Computed values

When 8H-ZnS (#186) (biaxially strained by +2% in the (0001) plane) is calculated with DFT (PBEsol), the calculated min. direct gap is 1.896 eV. Measurements on unstrained ZnS (8H, P63mc) find a band gap of 3.83 eV.